DFT results

We ran r2SCAN on r2SCAN+rVV10 geometries on an O atom (in ClMoO2; bonded to Mo, and to Zn of the surface) of the adsorbed product of the step O-H* + MoO2Cl2 → O-MoO2Cl* + HCl on hydroxylated (0001) slab of wurtzite ZnO (bridging OH: 5.6 nm⁻²) (coverage 0.92 per nm²) (remark: the slab has an unscreened polarization field; the product may have lower forms; less sure, as electrons probably drifted into a level that the hole pulls down) and found that its Bader charge of O with the core hole (hole charge included) is -0.67 e and its change in adsorbate Bader electron population from the ground state to the core-hole state (overestimates electron transfer) is 0.41.
We ran HSE06-D3(BJ)//r2SCAN+rVV10 on the etch step (*Si)GeH2(OH) + H2O(g) → *SiH + GeH2(OH)2(g) (H2O breaking the last Ge-Si back bond) on (111)-oriented silicon in which every top surface atom carries one H atom (1.15 nm² cell) (remark: r2SCAN+rVV10 missed its lab check on barriers; the reference surface relaxed to a lower form) and found that its barrier height ΔE‡ above the adsorbed pre-reaction complex is 1.79 eV, its transition-state energy relative to the separated reactants is 1.45 eV and its E(TS) − E(adsorbed products) is 1.36 eV.
We ran ωB97X-D3(BJ) on gaseous Sc(SiH3)Br2 and found that its net dipole moment is 0.56 D.
When the etch step CHF3(g) → CHF (on 1 O) + 2 F (each on 1 Ir) (CHF3 breaking its C-F bond) on unpassivated IrO2(110) surface (1.20 nm² cell) is calculated with r2SCAN+rVV10 (remark: a structure isn't fully relaxed), the ZPE correction to the activation energy from the adsorbed state is -0.07 eV and the difference in zero-point vibrational energy between the transition state and the separated reactants is -0.03 eV.
When the reaction GaCl(g) → GaCl* (adsorption of a growth species) on clean GaN(10-10) (1.32 nm² cell) is calculated with RPBE//r2SCAN+rVV10 (remark: not checked against measurements), the energy of the adsorbed system relative to the separated surface and adsorbate is -1.15 eV.
We ran r2SCAN-D4//ωB97X-D3(BJ) on the exchange reaction Si(CH3)4(g) + SiH2Cl2(g) → SiCl(CH3)3(g) + SiH2ClCH3(g) (remark: not checked against measurements) and found that its ΔH‡ (298 K, singlet path, vs. separated reactants) is 219.6 kJ mol⁻¹.
When the bcc Mo(110) / Mo-terminated A15 Mo3Al(001) junction (listed from the bottom up, matched at 14:4 surface cells, strained by up to 2.3%, close-packed rows parallel) is calculated with DFT-r2SCAN (remark: an idealized interface; a lower structure may exist), the net Bader charge per unit area of the lower Mo is -1.5 e/nm² and the net Bader charge per area of the upper Mo3Al is 1.5 e/nm².
We ran r2SCAN-D4//ωB97X-D3(BJ) on gaseous GaFBr2 (name: dibromofluorogallium) (remark: not checked against measurements) and found that its adiabatic IE is 10.66 eV, its EA (vertical) is 0.75 eV, its EA_ad is 2.06 eV and its VDE of the anion is 3.23 eV.